Calculated properties

We ran DFT-PBE on Sr2PtTeO6 [I4/m] (-0.75% biaxial strain in the (100) plane) and found that its cell volume per atom is 13.8 Å³ per atom.
We ran PBE+U on Gd<sub>5</sub>Co<sub>6</sub>In<sub>11</sub> [No. 65] and found that its cell volume per atom is 21.1 Å³ per atom.